DFT results

Task: estimate the r2SCAN+rVV10//rev-vdW-DF2 result for the surface reaction Mo(CH$_2$CHCH$_2$)(CH$_2$CHCH)_ads → Mo(CH$_2$CHCH$_2$)_ads + CH$_2$CHCH_ads over Mo(110) (remark: the same calculation in rev-vdW-DF2 missed its lab check; the barrier may be too low, as DFT didn't follow the whole path).
Answer: activation barrier relative to the adsorbed reactant 0.95 eV